First-principles data

[r2SCAN+rVV10] C6H12ClCuNO5 (Cc): C44 = 13.9 GPa, C55 = 16.4 GPa, C66 = 8.6 GPa, C15 = 7.9 GPa, C25 = -8.0 GPa, C35 = 0.0 GPa
[r2SCAN+rVV10] monoclinic CuP4Se3Cl (P2_1/c): conduction-band effective mass at 19° from the c axis = 2.5 m_0, electron effective mass along b = 4.2 m_0, electron effective mass m* along a direction tilted 19° from the reciprocal axis a* = 7.2 m_0
[r2SCAN meta-GGA] cubic CaLaCuAg (F-43m): unscreened Drude plasma energy = 4.37 eV, lowest volume plasmon energy E_p = 10.82 eV, solar absorptance of an opaque sample = 42 %, daylight transmission at 10 nm thickness = 37 %, average interband ε₂ between 800 and 2500 nm = 28
[HSE06 hybrid DFT] rhombohedral Sr3Ta2O8 (R-3m): calculated E_gap = 5.74 eV
[r2SCAN meta-GGA] KGe3TaO9 (P-6c2): abs(C_Q) for Ge = 23.0 MHz, highest zero-field quadrupole resonance frequency of the Ge nuclei = 3.77 MHz, zz component of the Ta electric-field-gradient tensor in its principal axis system = -5.12 ×10²¹ V/m², asymmetry parameter η of the Ta EFG tensor = 0.00, abs(C_Q) for Ta = 393 MHz, highest zero-field quadrupole resonance frequency of the Ta nuclei = 84.2 MHz
[r2SCAN meta-GGA] tetragonal MnCo2GaN (P4/mmm): E_f = -0.18 eV/atom
[HSE06 hybrid DFT] C10H13CuN3O7 (P-1): calculated E_gap = 3.65 eV
[r2SCAN meta-GGA] Ag (R-3m): ω_p = 9.21 eV, Fermi-surface rms average of v_F = 14.4 ×10⁵ m/s, product of resistivity and mean free path = 8.56 ×10⁻¹⁶ Ω m², lowest Drude plasma frequency = 9.20 eV, ω_p,max = 9.23 eV, resistivity × MFP along the best axis = 8.28 ×10⁻¹⁶ Ω m²; vs experiment: Ag (Fm-3m): plasma energy 9.12 eV (Drude model)
[r2SCAN meta-GGA] orthorhombic Am2MoN4 (Fddd): volume = 15.4 Å³/atom
[r2SCAN+rVV10] LaOI (P4/nmm): C11 = 110 GPa, C12 = 27.2 GPa, C13 = 17.4 GPa, C33 = 24.9 GPa, C44 = 15.9 GPa, C66 = 44.3 GPa
[r2SCAN meta-GGA] monoclinic Na3Cd2SbS6 (C2/m): E_above_hull = 15 meV/atom, crystal binding energy relative to isolated atoms = 3.02 eV/atom, mass per unit volume = 3.97 g/cm^3, formation energy per atom including spin-orbit coupling = -0.879 eV/atom
[r2SCAN meta-GGA] rhombohedral LaMg2Au2Sn2 (R-3m): average QTAIM atomic volume of La = 24.9 Å3, average QTAIM atomic volume of Mg = 6.4 Å3, average QTAIM atomic volume of Au = 30.9 Å3, average QTAIM atomic volume of Sn = 30.2 Å3